First-principles data

## Pd₅Au₂O₈ [C2/m, monoclinic], (001) face
r²SCAN results
surface energy: 1.2 J/m2

## Y₃Zn₂Al₂Ge₄As [R3m, rhombohedral], (01-18) face
r²SCAN results
surface energy: 0.9 J/m2